HfTaS2Se2 (space group C2/m), ε_biax = -0.75% in the (100) plane
functional: r²SCAN+D3(BJ)
N(E) within ~0.2 eV of E<sub>F</sub>: 0.338 states/eV per atom
strain-induced change in total energy: 1.469 meV/atom
average in-plane stress (tensile positive): -1.370 GPa

CeNi2In (space group Fm-3m), cell parameters taken from CeAu2In
functional: DFT-LDA
N(E) within ~0.2 eV of E<sub>F</sub>: 1.751 states/eV per atom
Fermi velocity averaged over the Fermi surface: 2.167 10⁵ m/s
largest on-site spin moment: 0.000 μB

NbSnPtS<sub>6</sub> (space group P3m1, no. 156), 1 GPa
functional: rev-vdW-DF2
N(E) within ~0.2 eV of E<sub>F</sub>: 0.272 states/eV per atom

BaLuCuNiO<sub>5</sub> (space group P4mm, no. 99)
functional: r2SCAN meta-GGA
N(E) within ~0.2 eV of E<sub>F</sub>: 0.409 states/eV per atom

Pd6Mg2B (space group Fm-3m)
functional: HSE06 hybrid DFT
N(E) within ~0.2 eV of E<sub>F</sub>: 0.183 states/eV per atom

WSi<sub>4</sub>C<sub>5</sub> (space group R3m, no. 160)
functional: EV93
N(E) within ~0.2 eV of E<sub>F</sub>: 0.204 states/eV per atom

CdLaAu<sub>2</sub>Zn<sub>2</sub> (space group P-3m1, no. 164), +2.25% [11-20] uniaxial strain, lateral dimensions fixed
functional: DFT (PBEsol)
N(E) within ~0.2 eV of E<sub>F</sub>: 0.547 states/eV per atom
strain-induced change in total energy: 4.918 meV/atom
uniaxial stress σ (positive in tension): 3.244 GPa

Nb<sub>3</sub>Ru (space group Pm-3n, no. 223), +1% [111] uniaxial strain
functional: SG4
N(E) within ~0.2 eV of E<sub>F</sub>: 0.718 states/eV per atom

Hf<sub>3</sub>PdO (space group Cmcm, no. 63)
functional: r²SCAN+rVV10
N(E) within ~0.2 eV of E<sub>F</sub>: 0.516 states/eV per atom

IrSi (space group Pm-3m, no. 221)
functional: MS2
N(E) within ~0.2 eV of E<sub>F</sub>: 1.143 states/eV per atom
Fermi velocity averaged over the Fermi surface: 3.242 10⁵ m/s

CaCoAgSi<sub>2</sub> (space group I-4m2, no. 119)
functional: WC
N(E) within ~0.2 eV of E<sub>F</sub>: 0.699 states/eV per atom
spin polarisation of the electronic states near the Fermi level: -21.02 %
largest on-site spin moment: 0.787 μB

Mn<sub>2</sub>Ni<sub>3</sub> (space group R-3m, no. 166), (10-10) biaxial strain, ε = -2.4%
functional: SOGGA11
remark: doubtful
N(E) within ~0.2 eV of E<sub>F</sub>: 1.671 states/eV per atom
largest on-site spin moment: 0.391 μB